CuAu-I ordered In0.5Ga0.5As, biaxially strained by +1.6% in the (001) plane, cell otherwise fixed / DFT (r2SCAN) (remark: without LO-TO splitting) / top zone-centre optical mode: 239 1/cm
ordered In0.8Ga0.2P (Cm) / PET-OMat-S+D3(BJ) (machine-learned potential) (remark: without LO-TO splitting) / top zone-centre optical mode: 356 1/cm
Cr1 Hf2 N3 (C2/m), chemically ordered, Immm / DFT (PBE) (remark: doubtful: it includes the strain energy of another functional's geometry) / ΔE relative to the C2/c configuration: -18.72 meV/atom
MoCo (R-3m), +0.75% biaxial strain in the (0001) plane / PET-OMat-S (machine-learned potential) / strain-induced change in total energy: 1.879 meV/atom / ⟨σ∥⟩ (tension positive): 2.969 GPa